Simulation summary

- tetragonal ordered Si0.5Ge0.25Sn0.25 [#115]: PBEsol modulus of rigidity (Hill average) 45.46 GPa, Hill Young's modulus EH 112.0 GPa, elastic constant C11 135.9 GPa, elastic constant C12 23.98 GPa, elastic constant C13 47.38 GPa, elastic constant C33 115.7 GPa
- half-Heusler MgCuSn: PBEsol elastic constant C44 39.77 GPa, Poisson's ratio (Hill) 0.272, isotropic aggregate VP 4.592 km/s, shear sound speed (polycrystalline) 2.571 km/s, elastic-constant Debye temperature TD 316.9 K